Computed values

With HSE06 hybrid DFT, we obtain for SrVF₆ (R3̄m) (+2% biaxial strain in the (11-20) plane) an ε⊥ (normal to the (112̄0) plane) of -2.971 %.
Calculations on rhombohedral BaTiO₃ (R3m) (+0.8% biaxial strain in the (11-20) plane) with r2SCAN meta-GGA yield an ε⊥ (normal to the (112̄0) plane) of -0.301 %.